Computed values

- RbVReO6 in Ima2: PBE+U formation energy -2.29 eV per atom
- VW2NbS8 in P3m1: DFT (PBE) (remark: doubtful: it includes the strain energy of another functional's geometry) formation energy -0.87 eV per atom
- CoIrNi2Si4 in Pm: DFT (PBEsol) formation energy -0.64 eV per atom
- HfSnSi2O8 in P3: DFT (PBE) formation energy -2.51 eV per atom